formula; case; theory; remark; mean initial-state ΔE_B(O 1s) relative to the same atoms with no defect [eV]
melt-quenched amorphous InGaZnO₄ (quench rate 270 K/ps); "10 O atoms (those within 4 Å of the defect) at interstitial H (charge -1; as H on metal; nearest metals Zn at 1.6 Å, Ga at 2.4 Å, Ga at 2.6 Å, Zn at 3.3 Å and Zn at 3.4 Å)"; DFT-r2SCAN; "not checked against measurements; a learned potential made the glass; usually not the lowest form at this charge; includes a lasting rearrangement of the glass; without the cell's charged background, about 0.2 eV higher per unit of positive charge"; -0.08